r2SCAN run on ferroelectric orthorhombic hafnium oxide, nitrogen substituting for oxygen complexed with nitrogen substituting for oxygen, charge +4, at a 4-fold site of O, C1 symmetry, local vibrational mode: the only one, mainly a stretch of N-N (remark: its lab check passed, but had no case like this) finished: change in harmonic vibrational wavenumber upon ¹⁵N labeling of both ¹⁴N atoms in the defect = -74.1 cm⁻¹